Computed values

Ba1 Sr2 Zn4 (Immm, no. 71), (1 0 0) surface, 6.6-Å-thick slab / PET-OMat-S (machine-learned potential) / surface energy σ: 0.43 J m⁻²
Ga1 Sr3 Zn3 (P-1, no. 2), (0 1 0) surface, 11.1-Å-thick slab / DFT-HSE06 (remark: doubtful: it includes the strain energy of another functional's geometry) / surface energy σ: 0.37 J m⁻²
MnPd2Ga (I4/mmm), (100) surface, 7.9 Å film / MACE-MPA-0 (machine-learned potential) / surface energy σ: 1.27 J m⁻²
Ag2 Cd1 S2 Se2 Si1 (Fmm2, no. 42), (1 1 0) surface, 8.5-Å-thick slab / PET-OMAD-S (machine-learned potential) / surface energy σ: 0.66 J m⁻²
CaCuBi (P-62m), (10-10) surface, 18.6 Å film / DFT-HSE06 (remark: doubtful: it includes the strain energy of another functional's geometry) / surface energy σ: 0.70 J m⁻²
Pd1 Pt4 Zn5 (P4/mmm, no. 123), (1 1 0) surface, 8.0-Å-thick slab / DFT-HSE06 (remark: doubtful: it includes the strain energy of another functional's geometry) / surface energy σ: 1.66 J m⁻²
RbKPt2O4 (Amm2), (010) surface, 11.8 Å film / DFT-r2SCAN / surface energy σ: 0.20 J m⁻²
Ga2 S1 Se1 Te1 (Cm, no. 8), (0 1 0) surface, 5.8-Å-thick slab / DFT-r2SCAN / surface energy σ: 0.35 J m⁻²
Ge1 In1 N2 Ti4 (P-6m2, no. 187), (11-20) surface, 6.0-Å-thick slab / DFT-HSE06 (remark: doubtful: it includes the strain energy of another functional's geometry) / surface energy σ: 1.87 J m⁻²
Bi1 La1 O2 Te1 (I4mm, no. 107), (1 0 0) surface, 6.1-Å-thick slab / BEEF-vdW (remark: doubtful: it includes the strain energy of another functional's geometry) / surface energy σ: 0.82 J m⁻²
As1 Hg1 Sb1 Sn3 (P2<sub>1</sub>/m, no. 11), (1 0 0) surface, 8.7-Å-thick slab / PBEsol+D3(BJ) (remark: doubtful: it includes the strain energy of another functional's geometry) / surface energy σ: 0.71 J m⁻²
Ba1 Sn2 Te3 (P-3m1, no. 164), (10-10) surface, 15.9-Å-thick slab / PET-OMat-S (machine-learned potential) / surface energy σ: 0.26 J m⁻²
C3 O2 Zr6 (C2/m, no. 12), (1 1 0) surface, 14.1-Å-thick slab / MACE-MPA-0 (machine-learned potential) / surface energy σ: 2.11 J m⁻²
Mg1 S1 Se2 Zn2 (I-4m2, no. 119), (1 0 0) surface, 9.9-Å-thick slab / DFT-PBEsol / surface energy σ: 0.45 J m⁻²
Mo4 Ta1 W3 (Immm, no. 71), (0 1 0) surface, 11.2-Å-thick slab / DFT-r2SCAN / surface energy σ: 3.20 J m⁻²
ordered Sn<sub>0.5</sub>Ge<sub>0.5</sub>O<sub>2</sub> (C2/m, no. 12), (0 0 1) surface, 7.4-Å-thick slab / r2SCAN+D3(BJ) / surface energy σ: 0.75 J m⁻²
RbCuCl<sub>3</sub> (rubidium copper trichloride) (I4/mmm, no. 139), (1 0 0) surface, 10.2-Å-thick slab / HISS (remark: doubtful: it includes the strain energy of another functional's geometry) / surface energy σ: 0.12 J m⁻²
KBH4 (P42/nmc), (001) surface, 16.3 Å film / DFT (LDA) / surface energy σ: 0.18 J m⁻²
Ta4SnC2P (P-6m2), (11-20) surface, 4.9 Å film / DFT-PBEsol / surface energy σ: 2.52 J m⁻²
Co1 Cs3 H6 (Fm-3m, no. 225), (1 1 0) surface, 6.2-Å-thick slab / SevenNet-0+D3(BJ) (machine-learned potential) / surface energy σ: 0.23 J m⁻²
stannite Cu2HgGeS4 (I-42m), (100) surface, 10.9 Å film / DFT-r2SCAN / surface energy σ: 0.70 J m⁻²
Cl4 K2 O2 Os1 (I4/mmm, no. 139), (1 0 1) surface, 21.7-Å-thick slab / DFT-r2SCAN / surface energy σ: 0.07 J m⁻²
Co2 Ir2 Ru1 (P-3m1, no. 164), (10-10) surface, 6.9-Å-thick slab / DFT (LDA) (remark: doubtful: it includes the strain energy of another functional's geometry) / surface energy σ: 3.68 J m⁻²
As8 Ir1 Pd3 (R-3, no. 148), (0001) surface, 6.9-Å-thick slab / HISS (remark: doubtful: it includes the strain energy of another functional's geometry) / surface energy σ: 1.55 J m⁻²
Ca1 Ge6 Mn4 (I-42m, no. 121), (0 0 1) surface, 4.4-Å-thick slab / DFT-r2SCAN (remark: doubtful) / surface energy σ: 0.80 J m⁻²
Co3 Si1 (I4/mcm, no. 140), (1 0 1) surface, 8.0-Å-thick slab / SevenNet-0 (machine-learned potential) (remark: doubtful) / surface energy σ: 1.55 J m⁻²
Cu2InSn (Pmmn), (001) surface, 14.2 Å film / DFT-HSE06 (remark: doubtful: it includes the strain energy of another functional's geometry) / surface energy σ: 0.83 J m⁻²
Co2 Fe1 (P-3m1, no. 164), (10-10) surface, 10.2-Å-thick slab / EAM (force field) / surface energy σ: 2.08 J m⁻²
Al1 Gd1 Ni1 (P-62m, no. 189), (10-10) surface, 11.8-Å-thick slab / DFT-r2SCAN / surface energy σ: 1.50 J m⁻²
TiVSi4 (C2/m), (001) surface, 14.2 Å film / r2SCAN+rVV10 / surface energy σ: 1.59 J m⁻²
Ta5Mo4Pt (P4/mmm), (101) surface, 6.3 Å film / DFT-PBEsol / surface energy σ: 3.33 J m⁻²
Hf2 O1 (Pnnm, no. 58), (0 1 0) surface, 8.5-Å-thick slab / LDA (VWN) (remark: doubtful: it includes the strain energy of another functional's geometry) / surface energy σ: 2.82 J m⁻²